Calculated properties

r²SCAN+rVV10//rev-vdW-DF2 gives the splitting of surface-bound HI into surface-bound H and I on (112)-oriented, Si-terminated tetragonal WSi2 predosed with oxygen to a surface density of 14.5 atoms/nm² (1.24 nm² cell) (remark: the same calculation in rev-vdW-DF2 missed its lab check on clean surfaces' barriers; the surface itself rearranges; the layer has a lower arrangement that the search missed; the barrier may be too high, as the path starts above the reactants' lowest state; the layer rearranges into a higher form than its reference, and a lower one may exist; may include a further rebuilding of the surface) an activation barrier from the adsorbed reactant of 2.09 eV. RPBE//rev-vdW-DF2 predicts that the decomposition of SiH3CH3* to SiH2CH3* + H* over Ni/Si-terminated NiSi(111) in the presence of coadsorbed CH3 (5.2 nm⁻²) (1.16 nm² cell) (remark: DFT didn't follow the whole path; the reactant is unbound in this method, so this means little) has an activation barrier from the adsorbed reactant of 1.10 eV. optB88-vdW//rev-vdW-DF2 gives Al(CH3)3Cl(a) → Al(CH3)3(a) + Cl(a) on the Ru(0001) facet (remark: the same calculation in rev-vdW-DF2 missed its lab check; a bond is so stretched that an adsorbate may be little more than its pieces; only an estimate, as no saddle converged; the top lies below the separated reactants or products) an activation barrier from the adsorbed reactant of 0.22 eV. optB88-vdW//rev-vdW-DF2 predicts that Rh(CH2CHCH2)(CO)2* dissociation into Rh(CH2CHCH2)(CO)* and CO* on H-precovered Rh(211) (11.2 H/nm²) (1.07 nm² cell) (remark: the same calculation in rev-vdW-DF2 missed its lab check on clean surfaces' barriers) has an activation barrier from the adsorbed reactant of 0.21 eV and an energy of the transition state relative to the gas-phase reactant of -2.90 eV. r²SCAN+rVV10//rev-vdW-DF2 predicts that splitting of BH2OC(CH3)(CHC(CH3)(O))* on Ir(100) into co-product adsorbates acetylacetonate (acac*) and BH2* (acac: acetylacetonate) (remark: the same calculation in rev-vdW-DF2 missed its lab check; a bond is so stretched that an adsorbate may be little more than its pieces; a lower, chelated state may have been missed; the barrier may be far too high, as the path may not begin at the reactant's lowest pose; a reactant or product has no intact minimum; further bonds break past the saddle) has an activation barrier from the adsorbed reactant of 1.40 eV. optB88-vdW//rev-vdW-DF2 predicts that the reaction SiH3CH3* → CH3* + SiH3* on Si-terminated tetragonal MoSi2(112) precovered with 1.8 C6H6 per nm² (1.65 nm² cell) (remark: the same calculation in rev-vdW-DF2 missed its lab check on clean surfaces' barriers) has an activation barrier from the adsorbed reactant of 1.74 eV and an energy of the transition state relative to the gas-phase reactant of 1.22 eV. r²SCAN+rVV10//rev-vdW-DF2 predicts that the reaction Ti(N(CH3)2)3(Cp)* → Ti(CH3NCH2)(N(CH3)2)2(Cp)* + H* on Si-terminated C54-TiSi2(111) precovered with 2.8 (Cp) per nm² (1.82 nm² cell) (remark: the same calculation in rev-vdW-DF2 missed its lab check on clean surfaces' barriers) has an activation barrier from the adsorbed reactant of 1.11 eV and an energy of the transition state relative to the gas-phase reactant of 0.35 eV. optB88-vdW//rev-vdW-DF2 gives the reaction Cu(hfac)(vtms)* → Cu(CF3C(O)CC(CF3)O)(vtms)* + H* on Al-terminated θ-CuAl2(001) precovered with 21.9 Cu per nm² (1.83 nm² cell, hfac: hexafluoroacetylacetonate, vtms: vinyltrimethylsilane, SiC5H12) (remark: the same calculation in rev-vdW-DF2 missed its lab check on clean surfaces' barriers; the surface itself rearranges; the layer rearranges into a lower form than its reference; it may split as it lands; counts from the reactant's rearranged layer; the top may be too high, as its layer is in a higher form than the reactant's; the layer is metastable) an activation barrier from the adsorbed reactant of 1.86 eV. optB88-vdW//rev-vdW-DF2 gives the reaction Ru(Me-amd)* → Ru* + Me-amd* on Al/Ru-terminated RuAl(110) (Me-amd: N,N'-dimethylacetamidinate) (remark: the same calculation in rev-vdW-DF2 missed its lab check) an activation barrier from the adsorbed reactant of 0.65 eV. RPBE//rev-vdW-DF2 gives surface decomposition of AlH2I* to AlHI* + H* on the Al termination of Ni2Al3(10-11) an activation barrier from the adsorbed reactant of 0.34 eV and an energy of the transition state relative to the gas-phase reactant of -1.59 eV. rev-vdW-DF2 gives the reaction CoCp(CO)2* → Co(cyclo[CCHCHCHCH])(CO)2* + H* on Si-terminated CoSi2(111) precovered with 8.1 Cl per nm² (1.49 nm² cell) (remark: this method missed its lab check on clean surfaces' barriers; the surface itself rearranges; the layer rearranges into a higher form than its reference, and a lower one may exist) an activation barrier from the adsorbed reactant of 2.40 eV and an energy of the transition state relative to the gas-phase reactant of 1.93 eV. optB88-vdW//rev-vdW-DF2 gives the reaction H2* → 2 H* on Si-terminated Mo3Si(110) precovered with 17.7 H per nm² (1.35 nm² cell) (remark: the same calculation in rev-vdW-DF2 missed its lab check on clean surfaces' barriers; an adsorbed state may be short-lived; the layer rearranges into a higher form than its reference, and a lower one may exist; the search may have missed a lower arrangement of the layer) an activation barrier from the adsorbed reactant of 0.62 eV. RPBE//rev-vdW-DF2 gives the reaction Ni(EtCp)2* → Ni(cyclo[C(CHCH3)CHCHCHCH])(EtCp)* + H* on Al-terminated NiAl(100) an activation barrier from the adsorbed reactant of 1.06 eV and an energy of the transition state relative to the gas-phase reactant of 0.39 eV. r²SCAN+rVV10//rev-vdW-DF2 gives the reaction Mo(PhEt)2* → Mo(cyclo[C(CHCH3)CHCHCHCHCH])(PhEt)* + H* on Mo(110) precovered with 0.6 PhEt per nm² (1.75 nm² cell, PhEt: ethylbenzene) (remark: the same calculation in rev-vdW-DF2 missed its lab check on clean surfaces' barriers) an activation barrier from the adsorbed reactant of 0.38 eV. optB88-vdW//rev-vdW-DF2 predicts that the reaction SiCl4* → SiCl3* + Cl* on Si-terminated PtSi(011) (axes b < a < c) precovered with 3.8 CH2CHCH2 per nm² (1.58 nm² cell) (remark: the same calculation in rev-vdW-DF2 missed its lab check on clean surfaces' barriers; the barrier may be too high, as the path starts above the reactants' lowest state; the barrier may be too low, as DFT didn't follow the whole path) has an activation barrier from the adsorbed reactant of 1.22 eV and an energy of the transition state relative to the gas-phase reactant of 0.54 eV. r²SCAN+rVV10//rev-vdW-DF2 predicts that the reaction Ni(CH2CHCH2)(Cp)* → Ni(CH2CHCH)(Cp)* + H* on Si-terminated NiSi2(111) precovered with 5.2 CH3 per nm² (1.15 nm² cell) (remark: the same calculation in rev-vdW-DF2 missed its lab check on clean surfaces' barriers) has an activation barrier from the adsorbed reactant of 1.31 eV and an energy of the transition state relative to the gas-phase reactant of 0.40 eV. rev-vdW-DF2 predicts that the reaction Pt(CH3)3(Cp)* → Pt(cyclo[CCHCHCHCH])(CH3)3* + H* on Pt(111) (remark: this method missed its lab check; the barrier may be too low, as DFT didn't follow the whole path) has an activation barrier from the adsorbed reactant of 0.56 eV and an energy of the transition state relative to the gas-phase reactant of -0.71 eV.